First-principles data

1. CuHfPt2 (I4/mmm): DFT-HSE06 calculated band gap 0.00 eV
2. AsCdGeP (I212121): DFT-HSE06 calculated band gap 1.08 eV